First-principles data

ordered Si3.5Ge1.5C2 in R3, no. 146 by PET-OMat-S (machine-learned potential) -> G_H 95.97 GPa, Young's modulus (Voigt–Reuss–Hill average) 229.5 GPa, elastic modulus C11 265.9 GPa, elastic modulus C12 58.97 GPa, elastic modulus C13 46.68 GPa, elastic modulus C33 295.6 GPa
AgBi2O3F in P21/m, Pb substituting for Ag, 1 in 4 by HSE06 -> calculated widest band gap in the vicinity of the Fermi level 2.294 eV, calculated energy gap between occupied and unoccupied states 0.000 eV
(010)-oriented CaPtGa2 surface in Cmcm, no. 63, 10.1 Å thick film by PBEsol -> surface energy 0.9 J/m^2
(100)-oriented NiFe surface in P4/nmm, no. 129, 7.3 Å thick film by r2SCAN -> work function Φ 4.2 eV